1. Sn2GePb2 in R-3m: DFT (PBEsol) C33 69.76 GPa, C44 14.10 GPa, ν_VRH 0.319, longitudinal sound speed in the polycrystalline material 2.945 km/s, vt (polycrystal) 1.520 km/s, ΘD (elastic) 155.2 K
2. CoNiRu2Y8 in P422, no. 89: HSE03 atomic volume 24.1 Å³ per atom